Compound  Space group  Functional  Tuned share of exact exchange at short range [%]  Spread of the Wannier function that it's tuned on [Å²]
AgAuSe  #63  an optimally tuned hybrid (PBE-based)  24.9  2.93
Au₄BaO₄Sr  #119  an optimally tuned hybrid (PBE-based)  31.7  1.27
AlHTe  #31  an optimally tuned hybrid (PBE-based)  36.8  2.90
Cs2ZnBrCl3  Pnma  an optimally tuned hybrid (PBE-based)  49.5  2.22
BaCu₂S₂  #139  an optimally tuned hybrid (PBE-based)  25.7  0.68
CdNaO₃Y  #12  an optimally tuned hybrid (PBE-based)  24.5  1.23
Br₃RbSn  #33  an optimally tuned hybrid (PBE-based)  44.8  2.04
ClF₄Pb₂Rb  #123  an optimally tuned hybrid (PBE-based)  37.8  2.11
Ag₂HgS₂  #12  an optimally tuned hybrid (PBE-based)  21.9  3.07
cubic perovskite Br₃CsPb  -  an optimally tuned hybrid (PBE-based)  44.1  1.89
ClCsORb₂  #140  an optimally tuned hybrid (PBE-based)  22.9  1.76
BaBPO5  P3121  an optimally tuned hybrid (PBE-based)  36.1  1.86
K3Cu3P2  R-3m  an optimally tuned hybrid (PBE-based)  23.3  3.30
chalcopyrite-ordered AsGa₂Sb  -  an optimally tuned hybrid (PBE-based)  25.1  4.71
orthorhombic O₃PbSr  -  an optimally tuned hybrid (PBE-based)  18.3  1.19
Lu4Sn3O12  P-1  an optimally tuned hybrid (PBE-based)  25.1  0.97
I₂Pt  #148  an optimally tuned hybrid (PBE-based)  21.7  1.36
ILuO  #129  an optimally tuned hybrid (PBE-based)  44.7  2.35
rhombohedral LaGaO3  R-3c  an optimally tuned hybrid (PBE-based)  24.2  1.52
Ba2LuTaO6  Fm-3m  an optimally tuned hybrid (PBE-based)  25.1  1.45
Cd₃S₄Zn  #115  an optimally tuned hybrid (PBE-based)  30.8  2.72
NaORb  #129  an optimally tuned hybrid (PBE-based)  26.4  1.52
O₃PbZr  #161  an optimally tuned hybrid (PBE-based)  20.0  2.41
elpasolite F₆InK₂Na  -  an optimally tuned hybrid (PBE-based)  43.1  0.64
elpasolite Cs₂F₆NaY  #225  an optimally tuned hybrid (PBE-based)  43.0  1.33
MgSeO3  Pnma  an optimally tuned hybrid (PBE-based)  27.6  0.95